Calculated properties

Within r2SCAN ΔSCF on r2SCAN+rVV10 geometries, a surface Hf atom (bonded to 5 O, and to O of the adsorbate; 1.7 Å below the adsorbate-free surface's top heavy atom) beside intact adsorbed MeOH on bare a-HfO$_2$ (areal coverage of 0.84 per square nanometer) (remark: its lab check passed, but had no case like this; one small patch, and a learned potential made the glass; at best metastable, as a reacted form is lower; less sure for a transition metal in a compound) is found to have a core-level Hf 4f7/2 binding-energy shift (relative to the substrate's own line) of 0.54 eV, an initial-state part of the Hf 4f7/2 shift (relative to the substrate's own line) of 0.46 eV and a final-state (screening) part of the Hf 4f7/2 shift (relative to the substrate's own line) of 0.08 eV.
Within DFT-r2SCAN, Zn on Ga's site next to interstitial H in β-Ga2O3 (space group C2/m) (on the Ga site with 4 O neighbours at a mean 1.84 Å, net spin 1 μB at charge +1 and 0 μB at charge 0) is found to have a mass-weighted displacement ΔQ between the charge states (+1/0) of 1.73 amu^½ Å and a largest displacement of an atom between the charge states (+1/0) of 0.17 Å.
Nb on Cu's site in Cu2O (space group Pn-3m) was studied in DFT-HSE06 (remark: spin-orbit coupling matters here, and is left out; less sure for a partly filled d or f shell), where its transition level above valence band (+1/0) equals 0.91 eV, its transition level below conduction band (+1/0) equals 1.13 eV, its transition level above valence band (0/-1) equals 1.83 eV and its transition level below conduction band (0/-1) equals 0.20 eV.
The reaction Si-H* + Cu(dmap)2 → Si-Cu(dmap)* + Hdmap (ligand exchange on a hydrogen-ended surface; dmap = 1-dimethylamino-2-propoxo) on Si(100)-2×1 with both atoms of every dimer capped by a single H (1.18 nm² simulation cell) was studied in r2SCAN+rVV10 (remark: not checked against measurements; a lower path may exist; the saddle may be that of another motion), where its overall barrier (largest rise from any state to a later one, desorption included) equals 1.11 eV.
Within DFT-HSE06, the vacancy-C pair (V$_\text{Si}$–C$_\text{Si}$) in alpha-quartz silica (space group P3$_2$21, trigonal) (most stable geometry for each charge state) (remark: depends on the cell's size; not checked against measurements) is found to have a relaxation volume (charge 0) of -44.7 Å³, a slope of the formation energy with tensile biaxial strain in the (001) plane (charge 0) of 29 meV/%, a slope of the formation energy with tensile strain under uniaxial stress along [100] (charge 0, minimum over orientations) of -64 meV/% and a slope of the formation energy with tensile strain under uniaxial stress along [100] (charge 0, maximum over orientations) of 165 meV/%.
the reaction Hf(CH3O)* + H* → Hf* + CH3OH* on Si-terminated HfSi(210) (axes b < c < a) was studied in optB88-vdW//rev-vdW-DF2 (remark: this method puts whole depositions too far uphill), where its reaction energy (each species adsorbed separately) equals 1.63 eV.
dissociation of adsorbed CH$_3$CH(CH$_3$)NCH$_2$ into CH$_3$CH(CH$_3$)NCH* and H* on Al-terminated NiAl(100) was studied in harmonic transition-state theory on RPBE//rev-vdW-DF2, where its log10 of the forward rate constant in s⁻¹ (200 °C) equals 8.0, its log10 of the forward rate constant in s⁻¹ (300 °C) equals 8.9, its log10 of the forward rate constant in s⁻¹ (400 °C) equals 9.6, its log10 of the backward rate constant in s⁻¹ (300 °C, per site at unit coverages) equals 5.4 and its log10 of the reaction probability per collision from the gas (300 °C) equals 0.0.
An O atom (bonded to 1 In and 2 Ga; 3.09 Å from the defect) at an O vacancy holding one H (charge -1; as H on metal; the missing O was bonded to 1 In, 1 Ga and 1 Zn; nearest metals In at 1.7 Å, Ga at 1.8 Å, Ga at 2.7 Å, Ga at 3.1 Å and In at 3.7 Å) in amorphous In-Ga-Zn-O (In:Ga:Zn = 3:2:1) was studied in DFT-r2SCAN (remark: not checked against measurements; a learned potential made the glass; metals trap two of the electrons, and in HSE06 such forms are almost never as stable as charge +1; includes a lasting rearrangement of the glass; without the cell's charged background, about 0.2 eV higher per unit of positive charge; with the core hole its sign may differ), where its initial-state O 1s binding-energy shift (relative to its element's mean in the defect-free film) equals -0.55 eV and its initial-state O 1s binding-energy shift (relative to the same atom without the defect) equals -0.20 eV.
A Gd substitutional on Zn in cubic MgSe$_8$Zn$_7$ (space group F$\bar{4}$3m, cubic) (ordered alloy, Wyckoff position 4b coordinated by 4 Se atoms at 2.47 Å on average, with Gd and Zn chemical potentials of 0 and 0 eV referenced to the pure elements) was studied in r2SCAN with HSE06 band edges (remark: the guest's 4f shell is frozen; not checked against measurements), where its formation energy with Fermi level at valence band top (charge +1) equals -3.21 eV, its formation energy with Fermi level at valence band top (charge -1) equals 2.39 eV and its formation energy with Fermi level in mid gap equals -1.96 eV.
the vapor-phase conversion of SiCl(CH$_3$)$_3$ and CH$_3$ into Si(CH$_3$)$_3$ and CH$_3$Cl by an abstraction mechanism was studied in transition-state theory with Eckart tunneling on ωB97M-V//ωB97X-D3(BJ), where its log10 of the reaction probability per collision (100 °C, high-pressure limit) equals -26.9, its log10 of the reaction probability per collision (200 °C, high-pressure limit) equals -22.0, its log10 of the reaction probability per collision (300 °C, high-pressure limit) equals -18.8 and its log10 of the reaction probability per collision (400 °C, high-pressure limit) equals -16.5.
gaseous Rh(chd)Br (chd: 1,3-cyclohexadiene) was studied in ωB97X-D3(BJ), where its dipole moment equals 5.89 D.
Within RPBE on r2SCAN geometries, Ta migration by the vacancy mechanism in IrAl (space group Pm-3m) (on Ir's site, paired with a vacancy of Ir) (remark: not checked against measurements) is found to have a solute-vacancy binding energy (positive if they attract) of 0.05 eV.
The vacancy-Y pair (V$_\text{O}$–Y$_\text{Al}$) in sapphire (alumina) (charge +1, spin 1/2, about C1 symmetry, nucleus: O with 4 Al at 1.88 to 2.09 Å, 1.94 Å from the atom with the most spin) was studied in DFT-HSE06, where its net p spin on the atom (in its PAW sphere) equals 0.018 electrons.
Within DFT-r2SCAN, one additional B atom incorporated in an amorphous Ti$_{60}$Ni$_{40}$ matrix (in one cell, at the highest saddle of the easiest endless path, with nearby atoms Ni 1.88, Ni 1.93, Ti 2.17, Ti 2.23, Ti 2.25, Ti 2.41 Å away, without zero-point energy) (remark: not checked against measurements; the chain of hops may not join up in DFT; a learned potential made the glass) is found to have an activation energy of permeation (per atom, from α-rhombohedral B) of 0.35 eV.
Within r2SCAN with HSE06 band edges, a vanadium substitutional on B in cubic boron arsenide (space group F$\bar{4}$3m, cubic) (remark: this method missed its lab check on levels) is found to have a zero phonon line (hole capture at charge -1) of 1.08 eV, a relaxation energy (hole capture at charge -1) of 0.10 eV, a mean phonon energy (hole capture at charge -1) of 56 meV, a lower bound on the Huang Rhys factor (hole capture at charge -1) of 1.7, a classical barrier to nonradiative capture (hole capture at charge -1) of 2.48 eV and an emission width at 300 K (hole capture at charge -1) of 0.19 eV.
Within DFT-HSE06, the vacancy-Mg pair (V$_\text{N}$–Mg$_\text{B}$) in h-boron nitride (space group P6$_3$/mmc, hexagonal) (at the measured lattice, charge -1, spin 1/2, about Cs symmetry, nucleus: B with 2 N at 1.46 to 1.55 Å, with the most spin, mean of 2 alike) (remark: in a test radical the isotropic part was over 25% off the all-electron value) is found to have an isotropic ¹¹B hyperfine coupling a of 16.4 MHz and an axial ¹¹B hyperfine coupling b (A∥ = a + 2b) of 16.7 MHz.
Janus monolayer PbGeTe$_2$ of SnS type with Ge–Te in the top sublayer and Pb–Te in the bottom sublayer (with no polar displacement, on the polar form's lattice) was studied in DFT (LDA) (remark: not checked against measurements), where its energy relative to the polar form equals 48.99 meV per 4-atom cell.
Within DFT-HSE06, Sb on Hf's site in HfSiO4 (space group I41/amd) (net spin 0 μB at charge +1 and 1 μB at charge 0) (remark: one charge is never the lowest (negative U); such energies were too low in their lab check) is found to have a vertical emission energy if radiative (electron capture at charge +1) of 2.57 eV, a vertical photoionization energy (electron release from charge 0) of 5.25 eV, a vertical emission energy if radiative (hole capture at charge 0) of 1.99 eV and a vertical photoionization energy (hole release from charge +1) of 4.67 eV.
one C atom on free-standing monolayer 1H-MoS2 with two S vacancies, one in each face and as close as they can be was studied in rev-vdW-DF2 on r2SCAN+rVV10 geometries (remark: barely checked against measurements), where its binding energy (at its deepest site, against the free atom, positive if bound) equals 8.02 eV.
An O atom (neighbours In at 2.09 Å (which has 6 O), In at 2.19 Å (6 O), In at 2.20 Å (6 O), In at 2.30 Å (5 O); 2.88 Å from the defect) at an O vacancy (charge +2; the missing O was bonded to 4 In; nearest metals In at 1.8 Å, In at 2.3 Å, In at 2.5 Å, In at 2.8 Å and Ga at 3.5 Å) in indium gallium oxide (amorphous, 2 In per 1 Ga) was studied in DFT-r2SCAN (remark: such values missed their lab check; a learned potential made the glass; includes a lasting rearrangement of the glass), where its quadrupole coupling C_Q of ¹⁷O equals -2.39 MHz and its field-gradient asymmetry η equals 0.73.
The Si-Mg pair (Si$_\text{C}$–Mg$_\text{Si}$) in 4H-silicon carbide (4H polytype, charge +3, Cs symmetry, local vibrational mode: the 2nd highest of 4, mostly of atoms other than the defect's Si, in a phonon gap) was studied in RPBE at r2SCAN's lattice (remark: its lab check passed, but had no case like this), where its harmonic wavenumber equals 665 cm-1.
Within HSE06-D3(BJ)//r2SCAN+rVV10, the reaction Zr* + 4 F* + 4 H2(g) → Zr vacancy + ZrH4(g) + 4 HF(g) at a top Zr atom (originally bonded to 6 F) on β-phase ZrF$_4$($\bar{1}$11) (in-plane supercell area: 1.80 nm2) (remark: r2SCAN+rVV10 missed its lab check on which materials etch) is found to have an overall reaction energy per atom removed of 11.36 eV.
Within HISS, N on O's site in amorphous In-Ga-Zn oxide (In:Ga:Zn = 2:3:1) (at an O site originally bonded to Ga at 1.98 Å, In at 2.14 Å, In at 2.20 Å, In at 2.28 Å) (remark: a learned potential made the glass; not checked against measurements, and a related check on crystals missed; one site in one model) is found to have a transition level below conduction band (+1/-1) of 0.87 eV and a transition level above valence band (+1/-1) of 2.55 eV.
the reaction Mo((CH3)3CN)2(N(CH3)2)2* → Mo((CH3)3CN)2(CH3NCH2)(N(CH3)2)* + H* on Si-terminated tetragonal MoSi2(112) precovered with 19.4 Mo per nm² (1.65 nm² cell) was studied in r2SCAN+rVV10//rev-vdW-DF2 (remark: the same calculation in rev-vdW-DF2 missed its lab check on clean surfaces' barriers; only an estimate, as no saddle converged), where its energy of the transition state relative to the gas-phase reactant equals -6.65 eV.